Computed values

compound, symmetry, case, functional, remark, result
O vacancy with added N near the amorphous HfO₂/amorphous InGa₃Zn₂O₈ interface, -, "depth in a-HfO₂ = 5.8 Å, relative to interface 1", TASK, one site in one model; shallow levels aren't counted; includes a wider rearrangement of the stack, stable charge state at the VBM of amorphous InGa₃Zn₂O₈ 4 e; thermodynamically stable charge state for EF at the a-InGa₃Zn₂O₈ CBM -1 e
gaseous TiCl(OH)⁻, -, "doublet, anion of: chloro(hydroxo)titanium", ωB97X-D3(BJ), -, r(Ti-Cl) 2.323 Å; r(Ti-O) 1.840 Å; angle subtended at Ti by Cl and O 179 deg
HfN, "Fm3̄m, #225", "vacancy-mediated Ni diffusion, substituting for Hf, as a complex with a vacant Hf site", PBEsol on r²SCAN geometries, not checked against measurements, solute–vacancy binding enthalpy at 0 K (positive when the pair is bound) -0.01 eV
interstitial H in amorphous In-Ga oxide (In:Ga = 3:1), -, "180-atom sample no. 8, Fermi level at the conduction band minimum, against ½H2", HSE06 (relaxed in HSE06), a learned potential made the glass; not checked against measurements, "formation energy at the most stable site in charge state +1 -1.54 eV; E_form at the most stable site (q = -1, hydride only for q = -1) 1.26 eV"
gas-phase reaction MgEt2 → MgHEt + C2H4, -, -, transition-state theory on ωB97M(2)//PBE0-D3(BJ), not checked against measurements, log10 of the high-pressure-limit unimolecular rate constant k∞ in s⁻¹ at 200 °C -3.3; log10 of the high-pressure-limit unimolecular rate constant k∞ in s⁻¹ at 300 °C -0.5; log10 of the high-pressure-limit unimolecular rate constant k∞ in s⁻¹ at 400 °C 1.5
Si, -, "Cr interstitial (Crᵢ), charge state +1, 5 unpaired electrons, free-carrier scattering neglected", PBEsol (partly with r²SCAN force constants) + T-matrix and Boltzmann transport, the same calculation in r2SCAN missed its lab check on dopants that give free carriers; leaves out scattering by the defect's spin or reorientation, number density of defects degrading the 300 K lattice thermal conductivity by 10% 8.1e+18 per cm³; number density of defects degrading the 300 K lattice thermal conductivity by 50% 1.6e+20 per cm³
clean Cu(111) surface, -, "surface Cu atom (bonded to 9 Cu, and to Ge of the adsorbate; level with the adsorbate-free surface's top heavy atom) beside intact adsorbed GeH2, surface coverage 1.14 nm⁻²", r²SCAN ΔSCF on r²SCAN+rVV10 geometries, "its lab check passed, but had no case like this; at best metastable, as a reacted form is lower", Cu 2p3/2 core-level binding energy relative to EF (calibrated against one experimental peak) 932.86 eV; ΔEB(Cu 2p3/2) relative to the substrate line 0.06 eV; Cu 2p3/2 initial-state shift vs. the substrate line 0.12 eV; core-hole screening contribution to the Cu 2p3/2 BE shift relative to the substrate signal -0.06 eV
vapor-phase CH₃OH addition to RuOF₄ producing Ru(CH₃O)(OH)F₄, -, -, PBE0-D3(BJ)//ωB97X-D3(BJ), not checked against measurements; spin-contaminated, ΔrH(298 K) -32.9 kJ/mol
4H-SiC, -, "C vacancy (V_C), at the k site of C, total magnetic moment 0 μ_B for q = 0 and 1 μ_B for q = -1", r2SCAN, a lower electronic state was found; one charge is never the lowest (negative U); such values missed their lab check, "reorganization energy in charge state 0, from the optimized geometry of charge state -1 0.72 eV; Huang-Rhys parameter for charge state 0, from the relaxed geometry of charge state -1 20; ħΩ (charge 0, 0/-1 configuration coordinate) 33 meV; reorganization energy in charge state -1, from the optimized geometry of charge state 0 0.52 eV; Huang-Rhys parameter for charge state -1, from the relaxed geometry of charge state 0 17; ħΩ (charge -1, 0/-1 configuration coordinate) 27 meV"
initially clean W(110) after adsorption of 4.7 O atoms per nm², -, "periodic surface cell, 0.85 nm² in area", r²SCAN+rVV10, this method missed its lab check on level shifts, work function Φ 4.94 eV; ΔΦ relative to the unmodified surface 0.01 eV
gas-phase dissociative ionization e⁻ + Ni(CO)3(thf) → Ni(CO)2(thf) + CO⁺ + 2 e⁻, -, thf: tetrahydrofuran, B2GP-PLYP-D3(BJ)//ωB97X-D3(BJ), not checked against measurements, thermochemical threshold at 0 K 15.40 eV
CH₂CH* → C₂H₂* + H* on Si-terminated TiSi(210) (b < c < a), -, -, rev-vdW-DF2, -, "transition-state C–H bond length for the bond being broken 1.52 Å; ν_imag of the transition state (magnitude, slab frozen) 949 cm⁻¹; Bader charge on the adsorbate in the transition state (net) -1.79 e; ZPE difference between transition state and initial state -0.12 eV"
"Cu–Os pair (neutral atoms, isolated)", -, "lowest-energy state found, zero impact parameter, as a function of c.m. collision energy", scalar-relativistic r²SCAN, "not checked against measurements; lacks spin-orbit coupling, which matters here", minimum approach distance at an energy of 1 eV 1.805 Å; minimum approach distance at an energy of 3 eV 1.714 Å; minimum approach distance at an energy of 10 eV 1.543 Å; minimum approach distance at an energy of 30 eV 1.331 Å; minimum approach distance at an energy of 100 eV 1.084 Å
gas-phase oxidative addition Ru(tmm)(CO)2 + HI → RuH(tmm)I(CO)2, -, tmm: trimethylenemethane, transition-state theory with Eckart tunneling on PW6B95-D3(BJ)//ωB97X-D3(BJ), "the same calculation in ωB97M-V missed its lab check on rates; in ωB97M-V at 300 °C it's limited by the product's own Gibbs energy, so only an upper bound; a species has a lower, rearranged form; needs a change of spin, so may be far slower; overstated, as the saddle lies below the reactants; may be far slower at low pressure; a species is a high-lying triplet, not what would really form", log10(k∞/cm³ molecule⁻¹ s⁻¹) at 100 °C on the singlet surface -18.1; log10(k∞/cm³ molecule⁻¹ s⁻¹) at 200 °C on the singlet surface -16.8; log10(k∞/cm³ molecule⁻¹ s⁻¹) at 300 °C on the singlet surface -15.8; log10(k∞/cm³ molecule⁻¹ s⁻¹) at 400 °C on the singlet surface -15.2
bare Ir(111), -, "surface Ir atom (bonded to 9 Ir, and to Cl of the adsorbate; level with the adsorbate-free surface's top heavy atom; one of 3 alike) beside reacted ClF3 (split into Cl (on Ir) and 3 × F (on Ir)), coverage 0.98 per nm²", PBEsol ΔSCF on r²SCAN+rVV10 geometries, "its lab check passed, but had no case like this; other products may be lower", Ir 4f7/2 core-level binding energy relative to EF (calibrated against one experimental peak) 60.45 eV; ΔEB(Ir 4f7/2) relative to the substrate line -0.36 eV
HfSi₂, "Cmcm, #63", "random distribution of Si on the Hf sublattice, Hf-site fraction 18%, overall site fraction 5.9/100", r²SCAN on PBEsol geometries, many defects may have changed form on relaxing, approximate Hf share of the projected DOS at the Fermi level 55 %; approximate Si share of the projected DOS at the Fermi level 45 %
amorphous Al₂O₃ film on bixbyite-phase In₂O₃(001), -, O atom (bonded to 4 In at 2.13 to 2.23 Å; 7.5 Å into the bixbyite In2O3 from the interface) in a stack, PBEsol ΔSCF on HSE06 geometries, atoms' shifts narrowly missed their lab check; one small model of the interface, core-level O 1s binding-energy shift (relative to the mean line inside the bixbyite In2O3) 0.00 eV; initial-state part of the O 1s shift (relative to the mean line inside the bixbyite In2O3) 0.00 eV; final-state (screening) part of the O 1s shift (relative to the mean line inside the bixbyite In2O3) 0.00 eV
amorphous Si₄₂C₁₀O₆₄ cell representing H-free SiOC with 9 at.% C, -, "reaction Si-C + NH3 → Si-NH2 + H-C of one molecule with one Si-C bond, at one 1.89 Å bond picked as typical, with the attacked Si bonded to 3 O and 1 C, and the leaving C to 4 Si at angles of 107°, 114° and 117° to the bond, at the transition state", r²SCAN+rVV10, the glass is a bond-switching model, Bader charge on the attacked Si atom 3.21 e; net atomic charge of the leaving C from Bader analysis -2.64 e; Bader charge q of the N from the incoming molecule -1.56 e; partial charge (Bader) on the transferred H 0.45 e
TaC, "Fm3̄m, #225", "vacancy-mediated Si diffusion, at a C lattice site with a paired C vacancy, rich limits bounded by the pure elements or by spontaneously forming vacancies, no competing compounds included", optB86b-vdW on r²SCAN geometries, the same calculation in r2SCAN missed its lab check; diffusion in real samples may be far faster, activation energy for diffusion including vacancy formation in the tantalum-rich limit 3.14 eV; activation energy for diffusion including vacancy formation in the carbon-rich limit 3.73 eV
"polar orthorhombic (space group No. 29) Hf₀.₅Zr₀.₅O₂ with Ca on 3.12% of cation sites, compensating V_O on 1.56% and uncompensated V_O on 1.56% of O sites", -, "unstressed, a single quasi-random Zr₁₆Hf₁₅CaO₆₂ supercell, uniform P reversal in which polar and spacer layers trade places", r²SCAN+rVV10, not checked against measurements, energy barrier for polarization reversal 52.4 meV per formula unit; energy difference between the reversed and initial states at fixed dopant positions 22.5 meV per formula unit; spontaneous polarization Ps (half the switched charge along c) 48.4 μC cm⁻²
low-density amorphous InGaZnO₄ (4.75 g/cm³), -, "Zn atom (bonded to 4 O at 1.90 to 2.09 Å), defect-free, melt-quenched sample 2", HSE06 on r²SCAN geometries, such values missed their lab check; a learned potential made the glass, nuclear quadrupole coupling constant C_Q of ⁶⁷Zn 23.0 MHz
gaseous GeH2(OMe)⁻, -, "singlet, anion of: dihydrido(methoxo)germanium", ωB97X-D3(BJ), -, zero-point energy 1.475 eV; lowest harmonic vibrational frequency 160 cm⁻¹; highest harmonic vibrational frequency 2975 cm⁻¹
polar Pca2₁ phase of ZrO₂ with 3.12 cat.% Mg and compensating vacancies on 1.56% of O sites, -, "(111) layer under equibiaxial strain of +3%, one Zr₃₁MgO₆₃ special quasi-random cell, domain-wall-free switching with interchange of spacer and polar sublayers", HSE06 on r²SCAN+rVV10 geometries, the polar phase is strongly distorted, calculated bandgap energy (at the transition state) 5.3 eV
"hydroxylated bixbyite In2O3(111), with 3.4 bridging OH per nm², after adsorbing 1.1 HF per nm²", -, 1.78 nm² cell, r²SCAN+rVV10, "a rebuilt layer, which a real surface needn't reach", number of broken back bonds per cell 1
Ga/V co-substituted anatase TiO₂ with 1 Ga and 1 V on the Ti sublattice per 8 f.u., -, "most stable configuration found, cell and ions fully relaxed, P4̄2m symmetry, ideal anatase axes (a ≤ b)", PBEsol, the same calculation in PBEsol on the r2SCAN+rVV10 structure missed its lab check, optical dielectric constant along the a axis 6.85; ε∞ along b 6.85; optical permittivity ε∞ along c 6.49
exchange reaction AlH(CH₃)₂(g) + BH₃(g) → AlH₂(CH₃)(g) + BH₂CH₃(g), -, -, ωB97X-D3(BJ), -, length of the reacting Al–C bond in the first reactant 1.95 Å; Mayer bond order of the first reactant's reacting aluminum–carbon bond 1.06; q_Hirshfeld(Al) in the first reactant 0.55 e; B–H interatomic distance for the bond undergoing reaction in the second reactant 1.20 Å; B–H Mayer bond order in the second reactant (reacting bond) 0.98; q_Hirshfeld(B) in reactant 2 0.18 e
Ge (Fd-3m) doped with 0.463 at.% substitutional N (2.0×10²⁰ cm⁻³), -, "periodic charge-neutral doping, pristine r2SCAN lattice constants, SOC not included, using the L-valley conduction band edge", LAK on r²SCAN geometries, not checked against measurements, calculated center of gravity of the majority-spin in-gap impurity band relative to the valence-band maximum 0.29 eV; calculated lower edge of the spin-up (majority) impurity band in the bandgap relative to EV 0.00 eV; calculated in-gap impurity band (IB) upper edge for majority spin (VBM = 0) 0.36 eV; in-gap impurity band filling (majority spin) 90 %; N contribution to the majority-spin impurity band in the band gap 10 %; contribution from the neighbours of N to the impurity band in the band gap (majority spin) 29 %
the gas-phase dissociation Zr(iPr)Cl3⁺ → Zr(iPr)Cl2 + Cl⁺, -, -, ωB97M-V//ωB97X-D3(BJ), not checked against measurements, dissociation energy (T = 0 K) 9.53 eV
the reaction cyclo[CH2CH2CHCHCH2CHCHCH]* → cyclo[CH2CHCHCHCH2CHCHCH]* + H* on Si-terminated PtSi(011) (axes b < a < c), -, -, optB88-vdW//rev-vdW-DF2, not checked against measurements; the surface itself rearranges, ΔEr (each adsorbed species calculated separately) -0.31 eV
cassiterite (SnO₂), -, "F-N pair (F_O–N_O), most favourable atomic arrangement for each defect charge", HSE06, not checked against measurements, "P_min (q = 0), lowest principal value of the elastic dipole tensor Pij (P > 0 for expansion) 0.9 eV; intermediate eigenvalue of the elastic dipole tensor in charge state 0 (positive for lattice expansion) 5.7 eV; largest eigenvalue of the defect force-dipole tensor at charge 0 (positive when the defect expands the lattice) 8.1 eV"
amorphous gallium zinc oxide (Ga:Zn = 1:5 in atomic ratio) with interstitial hydrogen, -, "charge +1 (hydroxyl), O–Zn bond lengths 2.01, 2.05 and 2.16 Å, H to next O 1.68 Å", r2SCAN, a learned potential made the glass; this method's wavenumbers just missed their lab check, harmonic wavenumber of the O–H stretching mode 2983 cm⁻¹; O–H distance 1.002 Å; net charge on H by Bader partitioning 0.61 e
hydrogenated amorphous silicon carbonitride (SiCN:H) with 21% H (modelled as Si46N32C26H28), -, one CO molecule, r²SCAN on r²SCAN+rVV10 geometries, "not checked against measurements; the glass is a bond-switching model; for the intact gas, which may also react with the glass; may be too low, as a cell with no path isn't counted; in some cells the gas reacts beyond the saddle", "median permeation barrier over 3 cells (highest point on the lowest-barrier path through the glass, relative to the free gas) 1.68 eV"